At the r²SCAN+rVV10 level, Mo2S3Te (Pmm2) shows a lattice constant a of 3.261 angstrom, a unit-cell parameter b of 13.15 angstrom and a length of lattice vector c of 5.620 angstrom.
At the r²SCAN+SOC level, the (110) surface of Y2ZnAl (P4/mmm) (7.5 Å film) (remark: doubtful: it includes the strain energy of another functional's geometry) shows an E_surf of 1.18 J/m2.
At the WC level, Co2Os2Ga (Cm) shows a density of states within about 0.4 eV of the Fermi energy of 1.101 states/eV per atom.
According to vdW-DF3-opt1, a Sb atom occupying a Sn lattice site (site 4 of 6) in Sn2GeSi (Pm) (1 in 12) has a density of states within about 0.4 eV of the Fermi energy of 0.179 states/eV per atom.